DFT results

Within r²SCAN, monoclinic GaAs$_3$O$_9$ (Cc) is found to have a ρ of 4.20 g/cc, a formation energy with respect to competing phases of 34 meV atom⁻¹ and an energy of cohesion of 4.23 eV/atom.
cubic Y$_2$Ce$_2$O$_7$ (100) (Fd$\bar{3}$m) was studied in r2SCAN+rVV10, where its surface formation energy equals 1.84 J/m2.
monoclinic Nb$_3$BiO$_9$ (P2$_1$/m) was studied in r²SCAN, where its bulk modulus K equals 117 GPa.
Within r²SCAN, orthorhombic RhNiY$_2$Si$_2$ (Pmc2$_1$) is found to have a formation energy per atom of -0.94 eV/atom.